C36H44 [P-1] | r²SCAN+rVV10 | effective electron mass at 2° to the [110] direction: 1.3 m₀ | effective electron mass at 2° to the [1−10] direction: 24 m₀
LiAg₂PdCl₆ [P1, triclinic] | r2SCAN meta-GGA | effective electron mass at 13° to the [10−1] direction: 1.9 m₀ | effective electron mass at 16° to the [1−11] direction: 3.4 m₀ | electron effective mass at 20° from the b axis: 8.1 m₀
C14H15N3O5S2 [P1] | r²SCAN+rVV10 | electron m* at 3° relative to the a axis: 4.1 m₀ | electron effective mass at 7° from the b axis: 24 m₀
InGaAl2Cl8 [P-3m1] | r²SCAN+rVV10 | me* (∥ ab): 0.70 m₀ | electron mass parallel to the c-axis: 3.8 m₀
CaZrCl₆ [P-31c, trigonal] | r²SCAN+rVV10 | me* (∥ ab): 5.7 m₀ | electron mass parallel to the c-axis: 21 m₀
Rb₃NiO₃ [C2/m, monoclinic] | r²SCAN+U | me*[010]: 21 m₀ | electron m* (∥ a): 37 m₀
Na₅CoO₄ [Pbca, orthorhombic] | r²SCAN+U | electron m* (∥ a): 17 m₀
K₃PrTm₂Te₆ [C2/m, monoclinic] | r²SCAN+rVV10 | electron m* (∥ a): 0.42 m₀ | me*[010]: 0.42 m₀ | electron effective mass perpendicular to the ab plane: 0.74 m₀
KTl₂NdI₆ [R3, rhombohedral] | r²SCAN+rVV10 | me* (∥ ab): 4.2 m₀ | electron mass parallel to the c-axis: 2.0 m₀
MgTiO(BO3) [P21/c] | r²SCAN+U | electron m* (∥ a): 1.9 m₀
Tl2AgCuCl4 [I-42m] | r²SCAN+rVV10 | me* (∥ ab): 0.83 m₀ | electron mass parallel to the c-axis: 0.20 m₀
Cs₃Ga₄Al₅ [I-4m2, tetragonal] | r2SCAN meta-GGA | me* (∥ ab): 0.42 m₀ | electron mass parallel to the c-axis: 0.37 m₀
Tl2OsI2Br4 [C2/m] | r²SCAN+rVV10 | effective mass of electrons at an angle of 9° to the crystallographic c axis: 1.1 m₀ | me*[010]: 2.2 m₀ | electron effective mass at 9° from the normal to the bc plane: 2.6 m₀
TlCaCo2Cl8 [P-1] | r²SCAN+U+rVV10 | electron effective mass at 7° from the b axis: 7.0 m₀ | electron m* at 8° relative to the a–b plane normal: 20 m₀ | electron effective mass at 18° from the normal to the bc plane: 39 m₀
Sr₂CdSbP [Cmc2₁, orthorhombic] | r²SCAN+rVV10 | me*[010]: 0.18 m₀ | electron mass parallel to the c-axis: 0.19 m₀ | electron m* (∥ a): 0.22 m₀
Na₂CaFeCl₆ [P1, triclinic] | r²SCAN+U | effective electron mass at 6° to the [011] direction: 11 m₀ | effective electron mass at 11° to the [01−1] direction: 31 m₀ | electron effective mass at 9° from the normal to the bc plane: 47 m₀